When ordered PbS$_{0.5}$Te$_{0.5}$ (#129) (under 1.5 GPa pressure) is calculated with CHGNet 0.3.0 (machine-learned potential), the mean atomic volume is 30.7 Å^3/atom.
We ran r2SCAN+D3(BJ) on Mo2SeTe3 (P21/m) and found that its density of electronic states g(E) within roughly 0.4 eV on either side of the Fermi level is 0.290 states/eV per atom.
We ran r²SCAN on PtGe$_{2}$ (#58) (ε$_{biax}$ = +1% in the (001) plane) and found that its longest Ge–neighbour distance in the first coordination sphere is 2.558 Å and its (001) out-of-plane strain is -1.418 %.
When an isolated sheet of InS (uniaxial strain of +2.4% parallel to the shortest primitive vector, no Poisson relaxation) is calculated with PBE+D3(BJ)+SOC (remark: doubtful), the hole eff. mass (directional harmonic avg.) is 3.791 m_0.
When CoNiAl$_{2}$ (#65) (+1% biaxial strain in (001), no Poisson relaxation) is calculated with GGA-PBEsol, the mean distance to the closest neighbouring atom is 2.474 Å, the shortest Al–X distance (X in the first shell) is 2.468 Å and the longest Al–neighbour distance in the first coordination sphere is 2.941 Å.
When Cd$_{2}$SnZnO$_{4}$ (#38) (under 2 GPa pressure) is calculated with PBE+D3(BJ), the volumetric mass density is 7.240 g/cm3, the mean distance to the closest neighbouring atom is 2.149 Å and the shortest O–X distance (X in the first shell) is 2.028 Å.
We ran r²SCAN on Ni$_{2}$CuAl (#156) and found that its density of electronic states g(E) within roughly 0.4 eV on either side of the Fermi level is 0.544 states/eV per atom.
We ran PBE+U on a sheet of CdNi2Br6 (+2% uniaxial strain in its plane, at right angles to a shortest lattice vector) and found that its magnetic moment is 0.44 μB/atom.
We ran GGA-PBEsol on FeGa (#221) and found that its elastic constant C$_{12}$ is 167.4 GPa, its elastic constant C$_{44}$ is 137.3 GPa, its maximum site-projected spin moment is 0.714 Bohr magnetons, its Poisson's ratio (Hill) is 0.302, its polycrystalline longitudinal sound velocity is 5.995 km s⁻¹ and its transverse sound velocity v$_{t}$ of the polycrystalline aggregate is 3.191 km s⁻¹.
We ran HSE on ordered PbZr$_{0.5}$Ti$_{0.5}$O$_{3}$ (#99) (ε$_{biax}$ = -3% in the (001) plane) (remark: doubtful: it includes the strain energy of another functional's geometry) and found that its strain energy is 6.336 meV per atom.
We ran rev-vdW-DF2 on PbSiSe$_{3}$ (#160) (+1.6% biaxial strain in (0001), no Poisson relaxation) and found that its density of electronic states g(E) within roughly 0.2 eV on either side of the Fermi level is 0.272 states/eV per atom, its strain energy is 4.407 meV per atom and its mean biaxial stress (tension positive) is 1.624 GPa.
We ran MACE-MPA-0+D3(BJ) (machine-learned potential) on LuYO$_{3}$ (#156) and found that its lowest zone-centre optic mode frequency (negative when imaginary) is 116.0 cm-1.
When Ga$_{5}$AlAs$_{6}$ (#21) is calculated with r2SCAN+D3(BJ), the calculated minimum direct band gap is 0.861 eV.
When Sn$_{3}$N$_{4}$ (#220) is calculated with PET-OMat-S+D3(BJ) (machine-learned potential), the mean atomic volume is 14.8 Å^3/atom.
When CrMoB$_{8}$ (#12) (ε$_{biax}$ = +1% in the (010) plane) is calculated with GGA-PBEsol, the mean atomic volume is 8.0 Å^3/atom.
When GeC$_{7}$ (#215) (ε$_{biax}$ = +0.5% in the (001) plane) is calculated with r²SCAN, the hole eff. mass (directional harmonic avg.) is 0.328 m_0, the strain energy is 0.884 meV per atom and the mean biaxial stress (tension positive) is 3.942 GPa.
We ran vdW-DF2 on Li2CdZnF6 (R3) and found that its mean atomic volume is 11.7 Å^3/atom.
We ran PET-OMat-S (machine-learned potential) on Co$_{4}$Pt$_{3}$Pd (#47) (under 4 GPa pressure) and found that its mean atomic volume is 12.7 Å^3/atom.
We ran GGA-PBE on TaTiSi$_{2}$ (#26) (remark: doubtful) and found that its total DOS at the Fermi energy is 0.447 states/eV per atom.
When rock-salt BaO (#225) is calculated with PBE0@PBE, the calculated energy band gap is 4.30 eV. As measured, BaO (Fm-3m) has a band gap of 4.0 eV (rocksalt).
When spinel ZnGa$_{2}$O$_{4}$ (ε = +3% along [111], all other strain components zero) is calculated with GGA-PBEsol, the calculated minimum direct band gap is 2.420 eV.
When an isolated sheet of ZnCl$_{2}$ (+1% in-plane biaxial strain) is calculated with revPBE+D3(BJ), the electron affinity χ is 3.17 eV.
When Mg$_{2}$Zn$_{5}$O$_{7}$ (#160) (under 8 GPa pressure) is calculated with r²SCAN, the mean atomic volume is 11.3 Å^3/atom.
When an isolated sheet of CuNiBr$_{4}$ is calculated with GGA-PBEsol (remark: doubtful), the magnetic moment is 0.47 μB/atom.
When α-MoSi$_{2}$ (#139) is calculated with GGA-PBE, the volumetric mass density is 6.185 g/cm3, the mean distance to the closest neighbouring atom is 2.607 Å, the unit-cell parameter a is 3.219 Å, the c is 7.880 Å and the average distance from the Mo site to its 10 nearest neighbors is 2.625 Å. In the lab, it shows a density of 6260 kg/m³ (C11b) and a = 3.2, c = 7.85 Å (tetragonal).
We ran HSE on AlB3N4 (P3m1) (-2% biaxial strain in the (11-20) plane) and found that its calculated energy band gap is 4.88 eV.
When ordered MgS$_{0.25}$Se$_{0.25}$Te$_{0.5}$ (#160) is calculated with GGA-PBEsol, the volumetric mass density is 3.365 g/cm3, the mean distance to the closest neighbouring atom is 2.596 Å, the unit-cell parameter a is 4.313 Å, the c is 42.59 Å and the average distance from the Mg site to its 4 nearest neighbors is 2.654 Å.
When Ga2NP (P3m1) (-1.5% biaxial strain in the (0001) plane) is calculated with GGA-PBE, the density of electronic states g(E) within roughly 0.2 eV on either side of the Fermi level is 0.090 states/eV per atom, the strain energy is 5.491 meV per atom and the mean biaxial stress (tension positive) is -3.413 GPa.
When ordered Ba$_{0.5}$Sr$_{0.5}$TiO$_{3}$ (#123) (ε$_{biax}$ = -2.4% in the (100) plane) is calculated with rigid-ion Morse (force field), the strain energy is 10.94 meV per atom and the mean biaxial stress (tension positive) is -6.092 GPa.
We ran PET-OMat-S (machine-learned potential) on CdFe$_{2}$O$_{4}$ (#141) (remark: doubtful) and found that its mean atomic volume is 12.3 Å^3/atom.
When NaAgMnF$_{6}$ (#102) is calculated with r²SCAN, the magnetic moment is 0.33 μB/atom.
We ran HSE06@PBE on ZnIn$_{2}$SiO$_{6}$ (#148) and found that its calculated energy band gap is 3.16 eV.